Calculations on Ta4NbC5 (R-3m, #166) with WC yield a density of states within about 0.2 eV of the Fermi level of 0.350 states/eV per atom. Calculations on FeCoPtNi (Pmmm, #47) with PBEsol yield a density of states within about 0.2 eV of the Fermi level of 0.714 states/eV per atom, a spin polarisation near the Fermi level of -41.28 % and a largest spin moment on one atom of 2.844 μB. Calculations on Ti2HgC2 (P4mm, #99) (-0.75% uniaxial strain along [110]) with PBEsol yield a density of states within about 0.2 eV of the Fermi level of 0.281 states/eV per atom. Calculations on alpha-hafnium with r2SCAN yield a density of states within about 0.2 eV of the Fermi level of 0.676 states/eV per atom. Calculations on Ag2NiSn (Pm, #6) (+2.25% biaxial strain in the (001) plane, other dimensions held) with r2SCAN yield a density of states within about 0.2 eV of the Fermi level of 0.428 states/eV per atom, an energy relative to the unstrained cell of 11.03 meV/atom and a mean in-plane stress, positive in tension of 4.318 GPa. Calculations on RuIr (P-6m2, #187) (+1% biaxial strain in the (10-10) plane) with WC yield a density of states within about 0.2 eV of the Fermi level of 0.898 states/eV per atom and a mean Fermi velocity of 5.486 10⁵ m/s. With LDA, we obtain for Ag3Sb (Pmmn) a density of states within about 0.2 eV of the Fermi level of 0.237 states/eV per atom. Calculations on PtFe4 (I4/mmm, #139) with PBE yield a density of states within about 0.2 eV of the Fermi level of 1.037 states/eV per atom, a spin polarisation near the Fermi level of -48.85 % and a largest spin moment on one atom of 2.744 μB. With PBEsol, we obtain for Y2AgGa (P4/mmm, #123) (at 1.5 GPa) a density of states within about 0.2 eV of the Fermi level of 0.655 states/eV per atom and a mean Fermi velocity of 3.442 10⁵ m/s. With r2SCAN, we obtain for a sheet of HfSnSe2Te2 a density of states within about 0.2 eV of the Fermi level of 0.240 states/eV per atom. With LDA, we obtain for NbReSe2Te2 (P3m1, #156) a density of states within about 0.2 eV of the Fermi level of 0.796 states/eV per atom. Calculations on D022 niobium trialuminide (I4/mmm, #139) (at 6 GPa) with r2SCAN yield a density of states within about 0.2 eV of the Fermi level of 0.109 states/eV per atom.